Computed values

Au2FORb6 (space group R-3m, no. 166) by r2SCAN+rVV10 → F 2p orbital occupancy per atom 5.7, DOS-weighted average of E − E_F over occupied F 2p states -5.71 eV
FeGeSr (space group P4/nmm, no. 129) by HSE06 → computed E_gap 0.2 eV
Ca2Ni2Si (space group Immm, no. 71) by r²SCAN → main component V_zz of the EFG tensor at Ca -2.50 ×10²¹ V/m², EFG asymmetry (Ca) 0.77, Ca NQCC (absolute value) 2.46 MHz, maximum calcium nuclear quadrupole resonance (NQR) frequency 0.495 MHz, main component V_zz of the EFG tensor at Ni -4.51 ×10²¹ V/m², EFG asymmetry (Ni) 0.31
Br8MnRbSn2 (space group P-1, no. 2), 119Sn Mössbauer spectrum by r2SCAN+rVV10 → δ_IS (Sn, rel. to CaSnO3 or SnO2) 3.52 mm/s, electric quadrupole splitting at the tin nucleus 0.50 mm/s, main component V_zz of the EFG tensor at Sn -5.76 ×10²¹ V/m², EFG asymmetry (Sn) 0.55
AuBr8Fe2Tl (space group P-1, no. 2) by r2SCAN+U+rVV10 shifted to the HSE06 gap → zero-frequency electronic refractive index 2.07, optical dielectric constant 4.29, real refractive index (589 nm) 2.26, Δn(λ → ∞) 0.158, Δn at 589 nm 0.234, photon energy at which the direct absorption coefficient reaches 1 μm⁻¹ 2.55 eV
zinc oxide (ZnO) (space group I4cm, no. 108) by r²SCAN → C11 162 GPa, C12 136 GPa, C13 101 GPa, C33 187 GPa, C44 34.7 GPa, C66 73.1 GPa
AgSe8Sn4 (space group R-3m, no. 166), 119Sn Mössbauer spectrum by r2SCAN+rVV10 → average isomer shift relative to CaSnO3 or SnO2 1.76 mm/s
MgO4Ru (space group Pnc2, no. 30) by r²SCAN → mean atoms-in-molecules (AIM) charge on Mg 1.77 e, mean atoms-in-molecules (AIM) charge on Ru 2.27 e, mean atoms-in-molecules (AIM) charge on O -1.01 e
Mo2Pt5Rh5 (space group C2/m, no. 12) by r²SCAN → Mo 4d PDOS at E_F (states/eV/Mo atom) 0.59, Rh 4d PDOS at E_F (states/eV/Rh atom) 0.83, Pt 5d PDOS at E_F (states/eV/Pt atom) 0.57
BaTb2Te4 (space group Pnma) by r2SCAN+rVV10 (remark: 4f levels left out) → energy above hull (E_hull) 0.0 meV/atom, D_calc 6.46 g cm⁻³, heat of formation with spin-orbit effects included -1.830 eV/atom
Cr3Se4 (space group P-3m1, no. 164) by HSE06 → computed bandgap E_g for a single spin orientation 1.95 eV
Pt4CuSn (space group C2/m) by r²SCAN → volume-normalized absorption cross section of a small nanosphere in water (400–700 nm) 21 μm²/μm³, volume-normalized absorption cross section of a small nanosphere in water (700–1350 nm) 4.6 μm²/μm³
Ac2K3NpS6 (space group C2/m, no. 12) by r2SCAN+rVV10 shifted to the HSE06 gap → zero-frequency electronic refractive index 2.13, optical dielectric constant 4.55, real refractive index (589 nm) 2.28, Δn(λ → ∞) 0.164, Δn at 589 nm 0.276, photon energy at which the direct absorption coefficient reaches 1 μm⁻¹ 2.37 eV
CScSnZr2 (space group P4/mmm, no. 123) by r²SCAN → mean Sc Bader volume 11.4 Å^3, mean Zr Bader volume 16.1 Å^3, mean Sn Bader volume 34.7 Å^3, mean C Bader volume 15.5 Å^3
Ag2PdCl5 (space group Cmcm) by r2SCAN+rVV10 → Pd–Cl nearest-neighbor distance 2.31 Å, Ag–Cl nearest-neighbor distance 2.61 Å
AgPd4Se8 (space group F-43m, no. 216) by r²SCAN → Pd–Se nearest-neighbor distance 2.51 Å, Ag–Se nearest-neighbor distance 2.56 Å